Simulation summary

At the PET-OMat-S (machine-learned potential) level, monoclinic MgNiO2 (space group C2/m, #12) (biaxial ε∥ = -0.75%, (001) plane) shows an energy difference ΔE with respect to the unstrained lattice of 1.094 meV per atom and a mean in-plane stress σ∥ (positive = tensile) of -2.514 GPa. According to PBEsol+D3(BJ), tetragonal InHF2 (space group P4/mmm, #123) (biaxially strained by -2.4% in the (001) plane, cell otherwise fixed) has a conduction-band effective mass of 0.30 m₀.